DFT results

formula & system & method & κ$_{⊥}$ (static, perpendicular to c, fixed strain) & ε$_{33}$^S (static) \\
\hline
wurtzite Al$_{0.67}$Sc$_{0.33}$N co-doped with Mg (2.08% of cation sites) and Si (2.08% of cation sites) & cell and ions relaxed to zero stress, single Al$_{30}$Sc$_{16}$SiMgN$_{48}$ SQS cell & HSE06 hybrid DFT & 9.23 & 12.76 \\